Simulation summary

* Ba2PtCu6Ga (space group R-3m): DFT (r2SCAN) states at the Fermi level per eV per atom of its element (Ba 5d) 0.57, states at the Fermi level per eV per atom of its element (Pt 5d) 0.29, states at the Fermi level per eV per atom of its element (Cu 3d) 0.085, states at the Fermi level per eV per atom of its element (Ga 4s) 0.057, states at the Fermi level per eV per atom of its element (Ga 4p) 0.33
* BaMg8Zn4 (space group I4/mmm): DFT (r2SCAN) states at the Fermi level per eV per atom of its element (Ba 5d) 1.17, states at the Fermi level per eV per atom of its element (Zn 3d) 0.005
* MnTi4Se8 (space group F-43m): DFT (r2SCAN) states at the Fermi level per eV per atom of its element (Mn 3d) 0.024, states at the Fermi level per eV per atom of its element (Ti 3d) 1.32, states at the Fermi level per eV per atom of its element (Se 4p) 0.096
* Au5Sn2Ge2 (space group C2/m): DFT (r2SCAN) states at the Fermi level per eV per atom of its element (Au 5d) 0.078, states at the Fermi level per eV per atom of its element (Sn 5s) 0.066, states at the Fermi level per eV per atom of its element (Sn 5p) 0.50, states at the Fermi level per eV per atom of its element (Ge 4s) 0.045, states at the Fermi level per eV per atom of its element (Ge 4p) 0.37